Within DFT-PBEsol, CuZr (#8) is found to have a density of states within about 0.2 eV of the Fermi energy of 0.986 states/eV per atom.